Ag3NbTe3S [R3m] | PET-OMAD-S (machine-learned potential) | Debye temperature (elastic) 156.9 K
TiZr₂GeO₈ [Cm], N(O) center (site 6 of 8), 12.5% N | DFT (PBE) | theoretical largest gap near E_F 1.966 eV | theoretical E_LUMO − E_HOMO 0.308 eV
NiPtSi₂ [Pmn2₁] | DFT (PBE) | electronic density of states near the Fermi level (within about 0.2 eV) 0.300 states/eV per atom
SnKAs [P6₃mc], (10-10) slab, 3.6 Å film | DFT (PBEsol) | electron affinity χ 3.7 eV
AlBN2 [P3m1], neutral Al vacancy, under -1% of biaxial strain in the (0001) plane, 36-atom cell, from the pure elements | DFT (PBEsol) | defect formation enthalpy ΔH_f 7.6 eV
Ba2SrCdGe4Si [Cm] | DFT (PBEsol) | unit-cell parameter a 12.46 Å | lattice parameter b 4.364 Å | lattice parameter c 9.046 Å
NbTaNa₂O₆ [R3] | DFT (PBEsol) (remark: doubtful) | hole effective mass (harmonic mean over directions) 4.599 m_0
YInN2 [P4/mmm], neutral In-on-Y antisite, 32-atom cell | DFT (PBE) | average displacement of first-nearest-neighbor atoms away from the defect site -0.012 Å | displacement d_max of the most displaced host atom 0.064 Å